At the rev-vdW-DF2 level, the band of the Si-N stretch of N bonded to two C and Si (mixed with the N-C stretch of CH3 bonded to N; one mode per cell) at the reacting site after the step Hf(NEtMe)4 → Hf(NEtMe)3* + NEtMe* on clean Si(100)-p(2×2) with buckled dimers (cell area 1.2 nm²) (remark: not checked against measurements; the product may have lower forms) shows an infrared intensity (per cell, field normal to the surface) of 2.8 km/mol.

At the transition-state theory on RPBE with r²SCAN+rVV10's prefactor level, an isolated Rh adatom at the A-type step (square microfacet) of Ag(111) (remark: the same calculation in r2SCAN+rVV10 missed its lab check on barriers; the adatom is metastable, as it's lower once it enters or rearranges the surface) shows a rate per path of hopping along the step's foot (25 °C) of 8600 s⁻¹, a rate per path of hopping along the step's foot (100 °C) of 470000 s⁻¹, a rate per path of hopping along the step's foot (250 °C) of 4.6e+07 s⁻¹ and a rate per path of hopping along the step's foot (400 °C) of 5.8e+08 s⁻¹.

At the HSE06 on r²SCAN geometries level, an O atom (bonded to 1 In, 1 Ga and 2 Zn; 3.34 Å from the defect) at an O vacancy with one H 4.8 Å away (charge -1; as H on metal; the missing O was bonded to 1 In and 2 Zn; the metals nearest to the vacant site are In at 1.4 Å, Zn at 2.0 Å, Zn at 2.5 Å, Zn at 3.1 Å and Zn at 3.3 Å) in a-In–Ga–Zn–O with cation ratio In:Ga:Zn = 1:1:2 (remark: such values missed their lab check; a learned potential made the glass; metals trap two of the electrons, and in HSE06 such forms are almost never as stable as charge +1) shows a quadrupole coupling C_Q of ¹⁷O of -3.82 MHz.

According to HSE06 ΔSCF on r²SCAN+rVV10 geometries, a surface O atom (bonded to Si, and to Ga of the adsorbate; 0.3 Å below the adsorbate-free surface's top heavy atom) beside the adsorbed product of the step O-GaEt2* → O-GaHEt* + CH2=CH2 (earlier: GaEt3 binds at O-H and loses Et as C2H6) on silanol-terminated SiO2 (α-cristobalite, (101) face) with 4.9 single ≡Si–OH sites per nm² (surface concentration Γ = 0.61 nm⁻²) (remark: its lab check passed, but had no case like this; the product may have lower forms) has a core-level O 1s binding energy (from the vacuum level of the adsorbate-free surface, calibrated to one measured line) of 536.34 eV and a core-level O 1s binding-energy shift (relative to the substrate's own line) of -1.61 eV.

At the TASK on r²SCAN geometries level, MgZnO2 (Pmc21) with Sn on 12.5% of the Mg sites (2.6×10²¹ cm⁻³) (ordered alloy, periodic array of neutral dopants, at the undoped r2SCAN lattice, no spin-orbit coupling) (remark: not checked against measurements; the host is distorted throughout the cell) shows a calculated mean energy of the second-lowest impurity band in the gap (above the valence band edge) of 1.53 eV, a calculated bottom of the second-lowest impurity band in the gap (above the valence band edge) of 1.18 eV, a calculated top of the second-lowest impurity band in the gap (above the valence band edge) of 1.67 eV, a filling of the second-lowest impurity band in the gap of 100 %, a share on Sn of the second-lowest impurity band in the gap of 30 % and a share on Sn's neighbors of the second-lowest impurity band in the gap of 55 %.

According to HISS, a near-interface Si vacancy in Al2O3/Si(001) (in Si, 4.6 Å from interface 1 (upper Si(001) face in contact with Al2O3), site coordinated by 4 Si) (remark: one site in one model; one charge is only metastable; a nearby site is lower; a lower state of another sort isn't counted; not converged with the cell's size; the same calculation in HSE06 missed its lab check) has a transition level above valence band of Si (+2/+1) of -0.13 eV.

According to r²SCAN+rVV10, the reaction Al-O + HCl → Al-Cl + H-O of one molecule with one Al-O bond in amorphous Al3O3N (at one 1.81 Å bond picked for a low transition state, with the attacked Al bonded to 4 O and 1 N, and the leaving O to 3 Al at angles of 102° and 130° to the bond, in the product) (remark: a learned potential made the glass; other bonds change too; the molecule falls apart with no barrier; the attacked bond doesn't fully break) has a distance from the attacked Al to the leaving O of 2.00 Å, a distance from the attacked Al to the molecule's Cl of 2.65 Å, a distance from the molecule's Cl to the transferred H of 2.35 Å and a distance from the leaving O to the transferred H of 0.98 Å.

According to r²SCAN+rVV10, a Si dangling bond (backed by two N and one O) near the interface of Si4O5N2 on Si(001) (1.9 Å into the amorphous Si4O5N2 from interface 1, total charge 0, reaction: Si-H + H2S → Si-SH + H2) (remark: one path at one site in one model; an end point may not be fully relaxed; the products have a lower arrangement; not checked against measurements) has a reverse barrier of 1.98 eV and a reaction energy (final less initial state) of 0.21 eV.

According to r²SCAN on HSE06 geometries, W on Ga's site in zinc-blende GaAs (F-43m) (charge 0, spin 1/2, about D2d symmetry, nucleus: As with 4 Ga at 2.45 to 2.46 Å, 4.71 Å from the atom with the most spin, mean of 8 alike) (remark: the ground state is unsure; the isotropic part lacks core polarization; in a test radical the isotropic part was over 25% off the all-electron value) has an isotropic ⁷⁵As hyperfine coupling a of 1.07 MHz and an axial ⁷⁵As hyperfine coupling b (A∥ = a + 2b) of 1.14 MHz.

At the GGA-PBEsol level, Mn-substituted ZnO in the zinc blende structure, with a Mn cation site fraction of 4.17% (fully relaxed, single Zn46Mn2O48 SQS) (remark: not checked against measurements) shows an energy relative to the wurtzite phase of 12.1 meV per formula unit.

At the TASK on r²SCAN geometries level, SiGe (F-43m) with 6.25% of the Ge atoms replaced by O (1.5×10²¹ cm⁻³) (ordered alloy, periodic array of neutral dopants, at the undoped r2SCAN lattice, site symmetry mm2, no spin-orbit coupling) (remark: not checked against measurements; the host is distorted throughout the cell; its carriers are neither clearly free nor bound) shows a calculated gap between the doped cell's filled and empty bands (at the sampled k-points) of 0.185 eV.

At the PBEsol ΔSCF on r²SCAN geometries level, the Sr-vacancy pair (Sr_La–V_O) in hexagonal lanthanum(III) oxide (P-3m1, #164) (charge -1, on the O site with 6 La at 2.73 Å, atom: Sr with 6 O at 2.42 to 2.88 Å, part of the defect) (remark: such values missed their lab check, which had only other elements) shows a core-level Sr 3d binding-energy shift (relative to Sr on La's site at charge -1) of -0.35 eV.

According to HSE06 ΔSCF on r²SCAN+rVV10 geometries, a C atom (in a molecule with no bond to the surface; bonded to 3 H and Si; one of 3 alike) of intact adsorbed trimethyl(pyrrolidino)silane on (0001)-oriented α-Al2O3 with its surface hydroxylated to 15.3 bridging OH per nm² (surface concentration Γ = 0.73 nm⁻²) (remark: its lab check passed, but had no case like this) has a core-level C 1s binding energy (from the vacuum level of the adsorbate-free surface, calibrated to one measured line) of 288.80 eV.

At the GGA-PBEsol level, wurtzite AlN co-doped with Mg (8.33% of cation sites) and Hf (8.33% of cation sites) ((0001) film, biaxial strain ε = +3%, one Al40Mg4Hf4N48 quasirandom cell, lowest-lying unconstrained +P to −P path found, 48 f.u.) (remark: not checked against measurements) shows a switching barrier of 61.7 meV per formula unit.

According to LC-ωPBE-D3(BJ)/SMD//B3LYP-D4 with no outer waters, the aqueous conversion of [Mn(C10H12N2O8)(H2O)]²⁻ (pentagonal bipyramidal, sextet, ligand bound by 2 amine N and 4 carboxyl O) to [Mn(C10H12N2O8)(H2O)2]²⁻ (capped octahedral, sextet, ligand bound by 2 amine N and 3 carboxyl O) (balanced by liquid water; ligand, in any protonation state: ethylenediaminetetraacetate) (remark: not checked against measurements) has a standard Gibbs energy change at 25 °C of 29.6 kJ/mol.

At the r²SCAN with a full core hole level, an O atom (of a hydroxyl; neighbours Ga at 1.86 Å (which has 4 O), Zn at 2.00 Å (4 O); H at 0.975 Å; 0.97 Å from the defect) at interstitial H (charge +1; as a hydroxyl; nearest metals Ga at 2.4 Å, Zn at 2.4 Å, Ga at 2.9 Å, Zn at 3.0 Å and In at 3.3 Å) in a-In–Ga–Zn–O with cation ratio In:Ga:Zn = 2:1:2 (remark: such values missed their lab check; a learned potential made the glass) shows a shift of the onset of the O K-edge absorption (relative to the same atom without the defect) of 2.32 eV and a shift of the centroid of the O K-edge absorption (relative to the same atom without the defect) of 1.50 eV.

According to RPBE, a single Bi adatom on bare CoSi2(111), ending in a Si-Co-Si trilayer (prior to any reaction with the substrate) (remark: the same calculation in r2SCAN+rVV10 missed its lab check) has a binding energy against the free atom (positive if bound) of 3.12 eV.

At the TASK on r²SCAN geometries level, GaAs (F-43m) with 6.25% of the Ga atoms replaced by Hf (1.4×10²¹ cm⁻³) (non-SOC calculation, ordered array of neutral impurities, host at its undoped r2SCAN lattice constants) (remark: not checked against measurements) shows a share of the conduction band edge on Hf of 0.4 % and a spin splitting of the conduction band edge (minority minus majority) of 0.036 eV.

At the ωB97X-D3(BJ) level, the transition state of the gas-phase ligand exchange TiHCpCl2 + SiH4 → TiH2CpCl + SiH3Cl (along the singlet reaction coordinate) shows a Si-Cl distance (forming bond) of 2.30 Å and a Si-Cl Mayer bond order (forming bond) of 0.65.

At the r²SCAN level, oxygen-deficient ferroelectric o-phase Hf0.75Zr0.25O2 (Pca2_1), uncompensated, O-site vacancy fraction 6.25% (σ = 0, one Hf24Zr8O60 SQS supercell, coherent polarization reversal with polar/spacer layer exchange) (remark: not checked against measurements; an electronic state is unsure) shows an energy of the reversed state relative to the start, with the dopants left in place of 21.0 meV per formula unit.

According to r²SCAN on HSE06 geometries, the Ti-Zr pair (Ti_Al–Zr_Al) in wurtzite aluminium nitride (charge -1, spin 1/2, about Cs symmetry, nucleus: Al with 4 N at 1.87 to 1.88 Å, 2.83 Å from the atom with the most spin, mean of 2 alike) (remark: the ground state is unsure; the isotropic part lacks core polarization) has an isotropic ²⁷Al hyperfine coupling a of 8.71 MHz and an axial ²⁷Al hyperfine coupling b (A∥ = a + 2b) of 1.24 MHz.

At the r²SCAN+rVV10//rev-vdW-DF2 level, the reaction HCOOH* → HCO* + OH* on Mo(110) precovered with 10.7 CO per nm² (1.12 nm² cell) (remark: the same calculation in rev-vdW-DF2 missed its lab check on clean surfaces' barriers; the barrier may be too high, as the path starts above the reactants' lowest state; any barrier to entering the layer is left out) shows an energy of the transition state relative to the gas-phase reactant of -0.24 eV.

At the HSE06 on r²SCAN geometries level, an O atom (bonded to 1 In and 2 Zn at 1.97 to 2.11 Å) in a-InZnO (In:Zn = 1:1) (quenched structure 7, no defects) (remark: such values missed their lab check; a learned potential made the glass; the sign means little, as η is near 1) shows a quadrupole coupling C_Q of ¹⁷O of 3.68 MHz.

According to binary-encounter-Bethe (BEB) theory on G0W0 levels//ωB97X-D3(BJ), gaseous TeOF (name: fluorooxotellurium) (remark: this method missed its lab check) has a peak total electron-impact ionization cross section of 7.10 Å².